DFT results

rev-vdW-DF2 predicts that the decomposition of *RhCl(CO)2 to *RhCl(CO) and *CO on CH3-modified Rh(211) (CH3 coverage 7.5 nm⁻²) (slab cell with a surface area of 1.07 nm²) (remark: the layer rearranges into a higher form than its reference, and a lower one may exist) has a Rh-C separation at the saddle point for the dissociating bond of 2.52 Å, a magnitude of the imaginary frequency at the transition state in the rigid-slab approximation of 246 1/cm, a net adsorbate charge at the transition state from Bader analysis of -0.83 e and a zero-point vibrational energy correction to the forward reaction barrier of -0.05 eV.